A (100) slab of LaCuOSe (lanthanum copper oxyselenide) [P4/nmm] (film thickness 8.0 Å) was studied in PBEsol, where its surface energy equals 0.79 J/m2.
the anti-CdCl2-type caesium oxide(11-20) surface (film thickness 8.2 Å) was studied in r²SCAN, where its surface energy equals 0.21 J/m2.
the Ta2NbC3(010) surface [Immm] (film thickness 6.7 Å) was studied in LDA (remark: doubtful: it includes the strain energy of another functional's geometry), where its surface energy equals 2.06 J/m2.
Within PBE, the GaAl5N6(10-10) surface [P31m] (film thickness 9.4 Å) is found to have a surface energy of 2.20 J/m2.
Within PET-OMat-S (machine-learned potential), the ZB indium(III) phosphide(110) surface (film thickness 8.3 Å) is found to have a surface energy of 0.57 J/m2. In the lab, it shows a surface energy of 0.86 J/m² ((110) face, fracture surface energy).
the CrMnTe2(10-10) surface [P-3m1] (film thickness 7.1 Å) was studied in MACE-MPA-0 (machine-learned potential), where its surface energy equals 0.31 J/m2.
the ordered CdS0.5Te0.5(11-20) surface [P3m1] (film thickness 4.3 Å) was studied in PBE (remark: doubtful: it includes the strain energy of another functional's geometry), where its surface energy equals 0.15 J/m2.
Within r²SCAN, the rosiaite-type calcium metaantimonate(11-20) surface (film thickness 7.9 Å) (remark: doubtful: it includes the strain energy of another functional's geometry) is found to have a surface energy of 1.54 J/m2.
Within Buckingham (force field), the (100) surface of anatase TiO2 [I41/amd] (3.8 Å film) is found to have a surface energy of 1.58 J/m2. Experiment gives TiO2 (anatase, I41/amd) a mean surface energy of 0.7 J/m².
The (100) surface of NaMnP [P4/nmm] (5.6 Å film) was studied in PBE (remark: doubtful: it includes the strain energy of another functional's geometry), where its surface energy equals 0.94 J/m2.
Within PET-OMat-S (machine-learned potential), the GaAlNAs(11-20) surface [P3m1] (film thickness 7.0 Å) is found to have a surface energy of -0.04 J/m2.
The (001) surface of Ta2NbGe6 [C222] (13.6 Å film) was studied in LDA (remark: doubtful: it includes the strain energy of another functional's geometry), where its surface energy equals 2.19 J/m2.
Within r²SCAN+SOC, the (010) surface of TiWAl4 [Amm2] (5.8 Å film) (remark: doubtful: it includes the strain energy of another functional's geometry) is found to have a surface energy of 1.93 J/m2.
the AgAl(11-20) surface [R-3m] (film thickness 13.3 Å) was studied in EAM (force field), where its surface energy equals 1.12 J/m2.
A (10-10) slab of FePd (iron palladium) [P6_3/mmc] (film thickness 4.6 Å) was studied in PBE (remark: doubtful: it includes the strain energy of another functional's geometry), where its surface energy equals 1.47 J/m2.
the 4H-elemental silver(0001) surface (film thickness 11.9 Å) was studied in MEAM (force field), where its surface energy equals 0.83 J/m2. In experiments on Ag (Fm-3m), the mean surface energy is 1.1 J/m².